crystal & case & functional & Wiberg bond index of the Ga–Sb bond to the leaving group & intrinsic atomic orbital partial charge on the central gallium atom [e] & q$_{IAO}$(leaving Sb) [e] \\
\hline
intermediate in the aqueous oxidation of the Ga-Sb bond of Ga(OH)2(H2O)-SbH2 (a cluster model of GaSb) by H2O2 & 3 further explicit waters, etchant at 1 mol/L, multistep oxidation; at this point: with the bond whole and a new group other than water on the metal & ωB97M-V/SMD//B3LYP-D4 & 1 & 0.95 & 0.16 \\